DFT results

Compound & System & Method & Highest ν$_{harm}$ [cm-1] \\
\hline
aqueous-phase [Co(C$_2$O$_4$)(OH)(H$_2$O)$_3$] & octahedral, singlet, ligand bound by 2 carboxyl O; ligand, in any protonation state: oxalate & B3LYP-D4/C-PCM with no outer waters & 3792 \\
aqueous-phase [NbO(C$_{10}$H$_{13}$N$_2$O$_8$)(H$_2$O)] & distorted pentagonal bipyramidal, singlet, ligand bound by 2 amine N and 3 carboxyl O, protonated at carboxyl O; ligand, in any protonation state: ethylenediaminetetraacetate & B3LYP-D4/C-PCM with no outer waters & 3801 \\